monoclinic GaTe(201̄) with a tetragonal ZrH₂(101) overlayer
functional: r²SCAN+rVV10
remark: this method failed a lab check: work of separation
work of separation: 0.447 J/m²

cubic HfN(100) with a cubic TaN(100) overlayer
functional: r²SCAN+rVV10
work of separation: 3.96 J/m²
shortest distance across: 2.15 Å
contact potential: 0.938 eV

rhombohedral Ni₃Se₂(101̄1) with a tetragonal Zr₃Te(100) overlayer
functional: r²SCAN+rVV10
work of separation: 2.57 J/m²
shortest distance across: 2.42 Å
contact potential: -1.38 eV

B3 BeTe(110) with a trigonal MgI₂(0001) overlayer
functional: r²SCAN+rVV10
work of separation: 0.153 J/m²
shortest distance across: 3.94 Å
interface dipole: -0.0462 eV

SiC(110) [F4̄3m] with a cubic FeRh(110) overlayer
functional: r²SCAN+rVV10
remark: this method failed a lab check: work of separation
work of separation: 4.01 J/m²

Pnma YF3(101) on P63/mmc InSe(0001)
functional: r²SCAN+rVV10
work of separation: 0.309 J/m²
shortest distance across: 2.86 Å
interface dipole: 0.309 eV

tetragonal MoSi₂(001) with a tetragonal WSi₂(001) overlayer
functional: r²SCAN+rVV10
work of separation: 5.73 J/m²
shortest distance across: 2.61 Å
contact potential: 0.00734 eV

Pd(001) on Ca-ended CaSnO3(010) (orthorhombic perovskite structure)
functional: r²SCAN+rVV10
remark: this method failed a lab check: a work of adhesion's change between two substrates
work of separation: 1.24 J/m²
work of adhesion (at most twice the metal's surface energy): 1.24 J/m²
contact angle: 114 degrees